| crystal | space group | case | theory | remark | E_form [eV/atom] | measured |
|---|---|---|---|---|---|---|
| GeSb2S2Te2 | R3m | sheet, 1 layer | LDA | - | -0.2 | - |
| tetragonal Fe4Ni | I4/mmm | - | PET-OMat-S (machine-learned potential) | - | 0.0 | - |
| D03 NbTi3 | - | - | MACE-MPA-0 (machine-learned potential) | - | 0.1 | - |
| tetragonal AuPd | P4/nmm | - | PBE | - | 0.0 | - |
| trigonal MoN2Ta | P-3m1 | - | PBEsol | - | -0.9 | - |
| monoclinic Al3As2In3Sb4 | Cm | - | MACE-MPA-0+D3(BJ) (machine-learned potential) | - | -0.1 | - |
| monoclinic Cd3Se2Te2Zn | Cm | - | rSCAN | doubtful: it includes the strain energy of another functional's geometry | -0.6 | - |
| cubic AlSc2Zn | Fm-3m | - | BLYP | doubtful: it includes the strain energy of another functional's geometry | -0.4 | - |
| tetragonal BiMgO6Sb | P42nm | - | r2SCAN+D3(BJ) | - | -1.7 | - |
| orthorhombic SiTi2Zn | Pmmm | - | PET-MAD-S 1.6 (machine-learned potential) | - | -0.5 | - |
| tetragonal CdTe2Zn | I-42d | - | PBE | doubtful: it includes the strain energy of another functional's geometry | -0.5 | - |
| monoclinic Hf3In10Ta9 | C2/m | - | r2SCAN | doubtful: it includes the strain energy of another functional's geometry | 0.0 | - |
| monoclinic Cd2SSe3Zn2 | Pm | - | PBE | - | -0.7 | - |
| orthorhombic InSe4V | Pmn21 | sheet, 1 layer | PBE+D3(BJ) | - | -0.3 | - |
| ZnSnO3 | C2/m | - | SCAN | doubtful: it includes the strain energy of another functional's geometry | -1.8 | - |
| TiNbC2 | R-3m | - | PET-MAD-S 1.6 (machine-learned potential) | - | -0.9 | - |
| tetragonal HfN4Ti2Zr | I4/mmm | - | SevenNet-l3i5 (machine-learned potential) | - | -1.7 | - |
| SnGeTeSe | P1 | - | PBE | - | -0.2 | - |
| monoclinic Be3MgO4 | Cm | - | SevenNet-l3i5 (machine-learned potential) | - | -2.6 | - |
| PbCl2-type calcium fluoride | - | - | PBEsol | doubtful: it includes the strain energy of another functional's geometry | -4.0 | CaF2 (Fm-3m): formation enthalpy = -1220 kJ/mol (298 K) |
| orthorhombic B2FeNi | Pmc21 | - | PBE | - | -0.3 | - |
| monoclinic GeO4Sn | P2 | - | PBE | - | -1.5 | - |
| rock-salt YSb | Fm-3m | - | rev-vdW-DF2 | doubtful: it includes the strain energy of another functional's geometry | -1.2 | formation enthalpy = -53 kcal/mol, or -1.15 eV/atom (NaCl type) |
| rhombohedral gallium(II) sulfide | R-3m | - | SevenNet-l3i5+D3(BJ) (machine-learned potential) | - | -0.7 | GaS (P63/mmc): formation enthalpy = -46.4 kcal/mol (298 K, combustion calorimetry) |